First-principles data

Formula	Case	Theory	Remark	log10 of the net rate per site in s⁻¹ at 150 °C, for this reaction in the absence of competing ones	log10 of the net rate per site in s⁻¹ at 250 °C, for this reaction in the absence of competing ones	log10 of the net rate per site in s⁻¹ at 350 °C, for this reaction in the absence of competing ones
a-SiO2 (4.1 OH/nm²)	reaction [C2H3O2]* + HfCpCl3 → Cl* + [C2H3O2]Hf(C5H5)Cl2 (HfCpCl3 = trichloro(cyclopentadienyl)hafnium) at a full inhibitor layer of acetic acid (bound by AcOH + OH* → C2H3O2* + H2O; 3.4 per nm²), less one molecule per cell,, 1.45 nm² cell, gas at 10 Pa	transition-state theory on rev-vdW-DF2//r2SCAN+rVV10	not checked against measurements; an unconfirmed saddle; one patch of a glass that a learned potential made; the slab has a lower form; with estimated vibrations	-5.0	-4.2	-3.7